{"compound": "clean GaAs(001) with the β2(2×4) reconstruction", "system": "neutral O atom on As's site, surface supercell of 2.55 nm²", "method": "RPBE//r2SCAN+rVV10", "remark": "r2SCAN+rVV10 missed its lab check; includes a rearrangement of the surface; the dopant has lost some of that site's bonds", "surface segregation energy from layer 7 to the outermost layer, negative if favored [eV]": -0.21, "segregation energy from the seventh atomic layer to the third atomic layer (a fourfold site) (negative if favourable) [eV]": -0.52, "segregation energy from the seventh atomic layer to the third atomic layer (a threefold site next to one anion) (negative if favourable) [eV]": -0.95, "energy of segregation from the seventh to the fifth atomic layer, negative when favourable [eV]": -0.30}